According to DFT-r2SCAN, an In atom (bonded to 6 O; 3.80 Å from the defect) at interstitial H (charge +1; as a hydroxyl; nearest metals Ga at 2.4 Å, In at 2.6 Å, Zn at 2.6 Å, Ga at 2.8 Å and In at 3.1 Å) in amorphous In-Ga-Zn oxide (In:Ga:Zn = 3:2:1) (remark: such values missed their lab check, which had only other elements; a learned potential made the glass) has a ¹¹⁵In NMR quadrupolar coupling parameter C_Q of -257 MHz and an asymmetry parameter η of the electric field gradient tensor of 0.85.
At the rev-vdW-DF2 level, the band of the antisymmetric Si-H stretch of SiH3 bonded to Ge (2 modes per cell) at the reacting site after the step SiH4(g) → SiH3* + H* (at neighbouring atoms of two dimers in one row (bare Si and bare Ge)) on bare Si(001)-2×1 (2.4 nm² supercell) (remark: the product may have lower forms) shows an intensity-weighted band centre (harmonic) of 2153 cm⁻¹.
According to RPBE ΔSCF on r2SCAN+rVV10 geometries, a surface Co atom (bonded to H and 9 Co, and to C of the adsorbate; 0.1 Å above the adsorbate-free surface's top heavy atom) beside reacted RuCp2 (split into C10H9Ru (on Co) and H (on Co)) on adsorbate-free Co(0001) (surface coverage 1.19 nm⁻²) (remark: its lab check passed, but had no case like this; other products may be lower; about the mean of a spin-split line) has a binding energy offset of the cobalt 2p3/2 photoemission peak from the substrate's own peak of -0.21 eV.
According to r2SCAN+rVV10, an Sc atom adsorbed on free-standing graphene containing a divacancy with 4 N-for-C substitutions around its edge (as adsorbed, periodic sheet model with 70 atoms) has a work function on the side with the atom of 3.02 eV.
At the DFT-r2SCAN level, an O vacancy (charge +1; the missing O was bonded to 1 Ga and 2 Zn; nearest metals Ga at 1.8 Å, Zn at 2.0 Å, Zn at 2.4 Å, Zn at 3.5 Å and Zn at 3.7 Å) in a-In–Ga–Zn–O with cation ratio In:Ga:Zn = 1:1:2 (remark: not checked against measurements; a learned potential made the glass; this form is never the stable one in HSE06) shows an rms width of the whole ESR spectrum from In, Ga and H hyperfine coupling of 57.8 mT, a standard deviation σ of the entire In, Ga and H hyperfine pattern in ESR after removing the nucleus with the largest contribution of 9.8 mT and a spin participation ratio (as a fraction of a cell of about 160 atoms) of 0.049.
According to DD-PBE0, self-trapped holes (peroxide, charge state +2) in amorphous Ga-Zn-O (Ga:Zn = 1:1) (within a few Å of an O site at EV, original Zn–O bond distances 1.89/1.90/1.91 Å, EF = EC, relative to the defect-free film) (remark: a learned potential made the glass; not checked against measurements, and a related check on crystals missed; one site in one model) has a formation energy at charge +2 of 5.90 eV.
According to CCSD(T) with measured sublimation enthalpies, the reaction Ru(cymene)(chd)(g) + 16 HCOOH(g) → Ru(s) + 32 CO(g) + 27 H2(g) (chd: 1,3-cyclohexadiene, cymene: p-cymene) has a ΔHr at 298 K of 24.05 eV.
At the RPBE//r2SCAN+rVV10 level, the reaction Sn (adatom) + Si (top layer) → Sn (top layer) + Si (adatom) (incorporation of an adatom) on clean Si(001)-(2×1) surface (surface cell area 2.36 nm²) (remark: not checked against measurements) shows an incorporation energy E_inc, negative for favourable incorporation of 0.24 eV.
According to DFT-r2SCAN, indium-doped wurtzite Al0.75Sc0.25N (12.5% of cation sites) (fully relaxed Al30Sc12In6N48 supercell, one special quasi-random structure) (remark: the same calculation in r2SCAN+rVV10 missed its lab check) has an electromechanical coupling coefficient k_t² of 12.5 %.
At the RPBE//rev-vdW-DF2 level, orthorhombic PtSi(201) surface in Pnma, orthorhombic (outer planes as cut: Si/Pt/PtSi/PtSi at depths of 0.0/0.3/0.6/1.7 Å, axes: 5.7 × 3.6 × 6.0 Å) (remark: not checked against measurements) shows a surface energy γ of 1.38 J m-2.
At the r2SCAN+rVV10 level, a C atom (in C11H24N3Zr; bonded to H, 2 C and Zr; one of 5 alike) of reacted ZrCp(NMe2)3 (turned into C11H24N3Zr (with H from the slab, on O)) on α-cristobalite SiO2(101) with 4.9 Q³ silanols/nm² (surface coverage 0.61 nm⁻²) (remark: other products may be lower) shows an interatomic distance between bonded C and H atoms of 1.08 Å, a min. C-C bond distance of 1.41 Å, a longest C-C bond distance of 1.42 Å, an interatomic distance between bonded C and Zr atoms of 2.53 Å and a z coordinate relative to the highest non-hydrogen atom of the slab without adsorbate of 2.9 Å.
At the PBE0-D3(BJ)//ωB97X-D3(BJ) level, gaseous Zn(dmae) (name: (2-dimethylaminoethoxo)zinc) (remark: not checked against measurements) shows a vertical ionization energy of 6.91 eV, a VEA of 0.61 eV, an adiabatic electron affinity (rearranged anion) of 1.18 eV and a VDE of the rearranged anion of 1.97 eV.
According to RPBE//rev-vdW-DF2, the reaction RhCp(CO)2(g) + 2 Al(CH3)3(g) → RhAl(s) + AlCp(g) + 2/3 CH2CHCCH(g) + 2 CO(g) + H2(g) + 10/3 CH4(g) (remark: this method missed its lab check, putting depositions too far uphill) has a reaction energy from total electronic energies of 0.48 eV, a free energy change of the reaction at 200 °C, 1 bar of each gas of -2.36 eV, a free energy change of the reaction at 300 °C, 1 bar of each gas of -2.90 eV and a free energy change of the reaction at 400 °C, 1 bar of each gas of -3.42 eV.
At the DFT-PBEsol level, Ba-doped monoclinic Hf0.5Zr0.5O2 (P21/c) with Ba on 6.25% of cation sites and charge-compensating vacancies on 3.12% of O sites (in-plane cell vectors of the polar phase's (001) plane scaled by +2% biaxial strain, own orientation of lowest energy, one special quasi-random Hf15Zr15Ba2O62 cell) (remark: not checked against measurements) shows a short lattice constant of the pseudocubic cell of 5.134 Å, an intermediate axis length of the pseudocubic unit cell of 5.149 Å and a largest pseudocubic lattice parameter of 5.392 Å.
According to r2SCAN+rVV10 on rev-vdW-DF2 geometries, an ordered monolayer of the phosphonic acid C4H11O3P (R-PO(OH)2 → RPO3* + H2, R = butyl) on bare Cu(111) substrate (remark: not checked against measurements; a small difference, which magnifies errors; at one density or more, includes a rearrangement of the surface; at one density or more, without spin, though the layer may be magnetic) has a ΔE per added molecule (4.55 → 5.21 molecules/nm², ΔE < 0 favorable) of 2.1 eV.
At the DFT-PBEsol level, cubic Au5Ca in F-43m, cubic (r2SCAN lattice parameters and atomic positions) shows a ρ₀λ product (constant mean free path approximation) of 19.9 ×10⁻¹⁶ Ω m².
According to r2SCAN-D4//rev-vdW-DF2, gaseous SnC3ClH7O in the saturated vapor over solid Sn2(OiPr)2Cl2 (crystalline molecular solid, P21/c symmetry, primitive-cell Z = 2) (remark: the same calculation in rev-vdW-DF2 missed its lab check on differences between like compounds; melting and decomposition are ignored; this method overstates metal-organics' vapor pressures, on average over tenfold; the molecule's bonding changes as it leaves the crystal) has a mole fraction in the saturated vapor at a total pressure of 1 Torr of 1e-05.
According to RPBE, Hf at the coincidence interface of Cu(111) with bcc Ta(110) (one solute atom per 0.78 nm², matched at 14:10 surface cells, rotated by 10.2°, Ta strained by 3.1% and -2.7%) (remark: not checked against measurements; an idealized interface, with no sites tried inside the Ta) has a minimum segregation energy over all sites, relative to a substitutional site in bulk Cu (negative if bound) of -0.42 eV.
According to ωB97X-D3(BJ), gaseous SnF(OH)2⁺ (singlet, cation of: fluorodihydroxotin) has a Sn–F distance of 1.863 Å, a Sn–O distance (center to ligand) of 1.875 Å, an angle F-Sn-O of 119 ° and an O–Sn–O angle of 121 °.
At the RPBE on rescaled PBEsol geometries level, the step along [1-11] on the (110) surface of cubic W in Im-3m, cubic (unreconstructed, monatomic step, from vicinal (3 2 -1), terrace width 6.4 Å) (remark: such dipoles came out smaller than the few measured ones) shows a step-induced dipole moment μ per edge repeat (μ > 0 lowers the work function) of 0.190 D.
According to PBEsol on r2SCAN geometries, slip by 1/2[1-10] on (111) in cubic BN in F-43m, cubic (shuffle-set slip, 2×10²⁰ valence-band holes per cubic centimeter) (remark: not checked against measurements) has a γ_usf, relaxed parallel as well as perpendicular to the slip plane of 6562 mJ/m².
According to r2SCAN+rVV10, polar orthorhombic (Pca21) ZrO2 with Mg on 3.12% of the cation sites and compensating vacancies on 1.56% of the O sites ((111)-oriented film at +2% epitaxial strain, biaxial, one Zr31MgO63 special quasirandom structure, uniform switching through the Pbcm phase, oxygen ions passing through the cation planes) has a volume per cation at the transition state of 34.15 Å^3 and a computed band gap Eg (at the transition state) of 3.88 eV.
At the CCSD(T)//PBE0-D3(BJ) level, the gas-phase reaction Al(iBu)3 → Al(iBu)2 + iBu (remark: not checked against measurements) shows a bond dissociation enthalpy at 298 K of 331.4 kJ mol⁻¹.
According to DFT-r2SCAN, the fcc Cu(111) / Al-terminated θ-CuAl2(110) junction (stacking from bottom to top, 4:1 coincidence cell, strain ≤ 2.7%, close-packed rows rotated by 28° from one crystal to the next) (remark: an idealized interface) has an interlayer distance, lower Cu to upper CuAl2 of 1.95 Å, a shortest Cu-Al distance between the lower Cu and the upper CuAl2 of 2.43 Å and a shortest Cu-Cu distance (between the lower Cu and the upper CuAl2) of 2.57 Å.